| Formula | Case | Method | Result |
|---|---|---|---|
| MnSeTe | 2D form, two layers, turned 180°, Se over Se | LDA | density of states N(E) averaged over approximately E_F ± 0.2 eV 0.598 states/eV per atom; near-E_F spin polarization -17.58 %; largest on-site spin moment 2.911 μB |
| Ni3GeTe2 | 2D form | r2SCAN+rVV10 | density of states N(E) averaged over approximately E_F ± 0.2 eV 0.540 states/eV per atom |